{"compound": "Ti4TaFe5", "space_group": "P4/mmm, tetragonal", "system": "(110)-oriented surface, 4.2 Å slab", "method": "DFT-PBEsol", "workfunction [eV]": 4.25}
{"compound": "tetragonal U3Si", "system": "(101)-oriented surface, 9.7 Å slab", "method": "hybrid DFT (HSE06)", "workfunction [eV]": 3.55}
{"compound": "Au2Cu2Sn3Bi", "space_group": "P3m1, trigonal", "system": "(11-20)-oriented surface, 8.6 Å slab", "method": "DFT (LDA)", "workfunction [eV]": 4.58}
{"compound": "orthorhombic Ti3Sn", "system": "(010)-oriented surface, 5.2 Å slab", "method": "HSEsol", "workfunction [eV]": 4.37}
{"compound": "Y3Ag2In", "space_group": "P4/mmm, tetragonal", "system": "(101)-oriented surface, 13.7 Å slab", "method": "DFT (r2SCAN)", "workfunction [eV]": 3.40}
{"compound": "Hf5AlPb2", "space_group": "I4/mcm, tetragonal", "system": "(101)-oriented surface, 12.3 Å slab", "method": "optB88-vdW", "workfunction [eV]": 3.95}
{"compound": "Sc4FeZn3", "space_group": "P4/mmm, tetragonal", "system": "(110)-oriented surface, 6.8 Å slab", "method": "DFT-PBEsol", "workfunction [eV]": 3.85}
{"compound": "CaAu2GaAl", "space_group": "P4/nmm, tetragonal", "system": "(100)-oriented surface, 8.6 Å slab", "method": "DFT (r2SCAN)", "workfunction [eV]": 4.03}
{"compound": "Rh2ZnGe", "space_group": "P4/mmm, tetragonal", "system": "(110)-oriented surface, 4.2 Å slab", "method": "DFT-PBEsol", "workfunction [eV]": 4.83}
{"compound": "MgNi4Ga3", "space_group": "R-3m, rhombohedral", "system": "(10-10)-oriented surface, 3.6 Å slab", "method": "DFT (LDA)", "workfunction [eV]": 4.10}
{"compound": "HfTaCN", "space_group": "P3m1, trigonal", "system": "(11-20)-oriented surface, 7.7 Å slab", "method": "DFT (r2SCAN)", "workfunction [eV]": 3.93}
{"compound": "Ta2Te3", "system": "neutral vacant tantalum site (Va_{Ta}) (11-fold site) in a sheet, 30-site supercell", "method": "MS-PBEl", "remark": "doubtful", "workfunction [eV]": 4.50}
{"compound": "TiAuAl", "system": "(11-20) film, about 11 Å thick, with Sn for the outermost Al", "method": "DFT (r2SCAN)", "remark": "doubtful", "workfunction [eV]": 4.46}
{"compound": "UCoAl", "space_group": "P-62m, hexagonal", "system": "(10-10)-oriented surface, 5.6 Å slab", "method": "PBEsol+SOC", "workfunction [eV]": 3.18}
{"compound": "HfCrAl4", "space_group": "Pmma, orthorhombic", "system": "(001)-oriented surface, 19.7 Å slab", "method": "BEEF-vdW", "workfunction [eV]": 4.42}
{"compound": "Ta2WMo2S10", "system": "neutral tungsten on the tantalum site (W_{Ta}) (site 1 of 2) in a sheet, 30-site supercell", "method": "DFT (r2SCAN)", "workfunction [eV]": 5.97}